{"compound": "diffusion of the pair of substitutional P and a vacancy on Si sites in bulk C11b MoSi2", "method": "RPBE", "remark": "not checked against measurements", "migration barrier [eV]": 0.77}